First-principles data

crystal  system  functional  remark  high-frequency dielectric constant along a  electronic dielectric constant ε∞ along b  high-frequency dielectric constant along c
anatase TiO2 with 1 Sc for Ti and 1 V for Ti in 16 formula units  lowest arrangement found, stress-free, space group P1, the ideal anatase cell's axes a ≤ b  PBEsol on r2SCAN+rVV10 geometries  this method missed its lab check  6.74  6.58  6.23
anatase-phase TiO2/ZrO2 superlattice with (100) interfaces  2 and 1 cation planes in turn, stress-free, space group C2/m, the ideal anatase cell's axes  DFT (LDA)  the same calculation in PBEsol on the r2SCAN+rVV10 structure missed its lab check  6.15  6.02  5.66
rutile TiO2 with 1 Sn for Ti in 8 formula units  (110) film clamped to the lattice of RuO2, space group C2/m, the ideal rutile cell's axes a ≤ b  PBEsol on r2SCAN+rVV10 geometries  this method missed its lab check  7.02  7.02  8.05
TiO2 in the rutile structure  (100) film at -0.5% biaxial strain, space group Pnnm, the ideal rutile cell's axes  DFT-PBEsol  the same calculation in PBEsol on the r2SCAN+rVV10 structure missed its lab check; its symmetry isn't settled  7.35  7.28  8.83
anatase TiO2 with 2 La for Ti and 1 W for Ti in 8 formula units  lowest arrangement found, stress-free, space group P1, the ideal anatase cell's axes a ≤ b  DFT-PBEsol  the same calculation in PBEsol on the r2SCAN+rVV10 structure missed its lab check; the anatase cell is probably only metastable; the anatase cell is partly reconstructed  5.28  5.49  4.91
rutile TiO2 with 2 Sc_Ti and 2 Li_i per 8-f.u. cell  space group C2, lowest-energy configuration sampled, fully relaxed at zero pressure, a ≤ b in the parent rutile frame  PBEsol on r2SCAN+rVV10 geometries  this method missed its lab check  5.69  5.84  6.59
Ba-alloyed RP Sr3Ti2O7 (1 Sr → Ba per 2 f.u.)  stress-free, space group Cmmm, the ideal Ruddlesden-Popper cell's axes a ≤ b  DFT (LDA)  the same calculation in PBEsol on the r2SCAN+rVV10 structure missed its lab check  5.61  5.61  5.32
rutile TiO2 with 2 Ti replaced by Al and 1 oxygen vacancy in a supercell of 16 formula units  lowest arrangement found, (001) film clamped to the lattice of RuO2, space group Fmm2, the ideal rutile cell's axes a ≤ b  DFT (LDA)  the same calculation in PBEsol on the r2SCAN+rVV10 structure missed its lab check; the rutile cell can't hold a distortion that may lower it  6.45  6.45  7.69